Computed values

Crystal & Space group & Functional & Formation energy per atom [eV atom⁻¹] \\
\hline
Ga$_{3}$Al$_{3}$N$_{4}$As$_{2}$ & P3m1, no. 156 & PET-OMat-S (machine-learned potential) & -0.42 \\